Calculated properties

formula & space group & case & functional & remark & result \\
\hline
monoclinic SnHgCu$_{2}$Te$_{2}$S$_{2}$ & C2 & (001) surface, outermost layer a half layer of Te, subsurface Cu & r2SCAN+rVV10 & - & work function 5.45 eV \\
orthorhombic Ca$_{2}$BN$_{2}$F & Pnma & (210) surface, outermost layer N, subsurface F, from the bulk band edges & DFT-r2SCAN & - & ionization potential 4.49 eV \\
cubic TaFeBa$_{2}$O$_{6}$ & Fm$\bar{3}$m & (111) surface, outermost layer a half layer of Fe, subsurface BaO$_{3}$, from the bulk band edges & DFT-HSE06 & - & electron affinity 1.49 eV \\
monoclinic Zr$_{2}$La$_{2}$O$_{7}$ & C2/m & zirconium interstitial & r2SCAN with HSE06 band edges & further charges may be stable & zero phonon line (hole capture at charge +3) 3.16 eV; relaxation energy (hole capture at charge +3) 0.90 eV; mean phonon energy (hole capture at charge +3) 66 meV; lower bound on the Huang Rhys factor (hole capture at charge +3) 13.6; classical barrier to nonradiative capture (hole capture at charge +3) 1.43 eV; emission peak if radiative (hole capture at charge +3) 2.27 eV \\
monoclinic Ga$_{2}$Cu$_{2}$Se$_{3}$S & C2 & missing sulfur atom, at the defect's most favorable μ limit & r2SCAN with HSE06 band edges & - & formation energy with Fermi level at valence band top (charge -1) 2.77 eV; formation energy with Fermi level at valence band top (charge -2) 4.26 eV \\
monoclinic As$_{2}$Te$_{3}$ & - & tin atom occupying an arsenic lattice site, Wyckoff 4i, at 0.29 0 0.86 in direct coordinates & DFT-HSE06 & - & zero phonon line (hole capture at charge -1) 0.48 eV; relaxation energy (hole capture at charge -1) 0.11 eV; emission peak if radiative (hole capture at charge -1) 0.38 eV; emission width at 300 K (hole capture at charge -1) 0.18 eV \\
GeSi3 & P-4m2 & N on Ge's site & r2SCAN with HSE06 band edges & - & zero phonon line (electron capture at charge +1) 0.69 eV; relaxation energy (electron capture at charge +1) 0.45 eV; mean phonon energy (electron capture at charge +1) 14 meV; lower bound on the Huang Rhys factor (electron capture at charge +1) 32.7; classical barrier to nonradiative capture (electron capture at charge +1) 0.03 eV \\
tetragonal WOBr$_{4}$ & I4 & missing bromine atom & r2SCAN+rVV10 with HSE06 band edges & further charges may be stable & unpaired electrons (charge +1) 0.00; unpaired electrons (charge 0) 1 \\
Ca2MgSi2O7 & P-421m & (001) surface, ending in half a plane of Ca over 2 O & DFT-r2SCAN & - & outer atoms move out from slab middle (Ca) -0.53 Å \\
Ga2O3 & C2/m & Ti migration by the vacancy mechanism, β-phase, on Ga's site, paired with a vacancy of Ga, charge -2 & DFT-r2SCAN & - & migration barrier (along [0 1 0]) 2.47 eV; top of the highest hop in which the guest moves 2.47 eV; upper bound on the migration barrier (within the (0 0 1) plane) 3.11 eV; upper bound on the migration barrier (in all three dimensions) 3.68 eV \\
monoclinic Ga$_{2}$InAs$_{3}$ & Cc & (101) surface, outermost layer As, subsurface InGa$_{2}$As, from the bulk band edges & r2SCAN+rVV10 & - & ionization potential 5.10 eV \\
YKGeS₄ & P2₁ & (104̄) facet, terminated by K (out of K₂Y₂), with S, half a layer of K₂Y₂, Ge, 3 S, S, 3 S, Ge, KY₂ (out of K₂Y₂) and Ge beneath & r2SCAN+rVV10 & - & outer atoms move out from slab middle (K) -0.20 Å \\
hexagonal PdCa$_{2}$Ge$_{3}$ & P6/mmm & neutral missing germanium atom, at the Ge-rich extreme & DFT-r2SCAN & - & unrelaxed formation energy 2.04 eV; change of net moment 0.0 μB \\
orthorhombic AlZn$_{3}$Sr$_{4}$ & Pmm2 & (001) surface, outermost layer Sr, subsurface Zn, Zn, Sr and Sr & DFT-r2SCAN & - & work function 2.17 eV \\
orthorhombic ZnMg$_{3}$O$_{4}$ & Cmmm & aluminum atom occupying a magnesium lattice site, Wyck. 2a, frac. coords. 0 0 0, most defect-favoring growth limit & r2SCAN with HSE06 band edges & - & formation energy with Fermi level at valence band top (charge +1) -2.75 eV; formation energy with Fermi level at valence band top (charge 0) 2.51 eV \\
monoclinic RhSeBr & C2/m & - & r2SCAN+rVV10 & - & formation energy -0.56 eV/atom \\
Mg6SnO8 & Fm-3m & Mg vacancy & r2SCAN with HSE06 band edges & The perfect crystal gains by a distortion that a defect or a carrier set off in another calculation, so it is probably unstable at 0 K, and these numbers are for the undistorted form & unpaired electrons (charge -1) 1; unpaired electrons (charge -2) 0.00 \\
orthorhombic CoFe$_{3}$ & Immm & (011) surface, outermost layer Fe, subsurface Co & DFT-r2SCAN & - & work function 3.97 eV \\
cubic antiperovskite Ca3GeO & Pm-3m & O vacancy, in the growth that favours it most & r2SCAN with HSE06 band edges & further charges may be stable & formation energy with Fermi level at valence band top (charge +1) 0.98 eV; formation energy with Fermi level at valence band top (charge 0) 0.89 eV \\
β-Mo$_{2}$HfO$_{8}$ & - & hafnium interstitial & DD-RSH-CAM & - & transition level above valence band (0/-2) 4.42 eV; transition level below conduction band (0/-2) 1.13 eV \\
AgIn2PSe2 & I-4m2 & P vacancy & DFT-HSE06 & further charges may be stable & transition level above valence band (+1/0) 0.85 eV; transition level below conduction band (+1/0) 0.01 eV \\
orthorhombic Al$_{2}$Zn$_{9}$Y$_{3}$ & Immm & (123) surface, outermost layer 2 Zn, subsurface Zn & DFT-r2SCAN & - & work function 3.77 eV \\
YPtSi & Pnma & (101) surface, ending in Y2PtSi over Pt & DFT-r2SCAN & - & surface energy 1.24 J/m2 \\
CoPSe & Pbca & As on Se's site & r2SCAN with HSE06 band edges & - & transition level above valence band (0/-1) 0.01 eV; transition level below conduction band (0/-1) 1.45 eV \\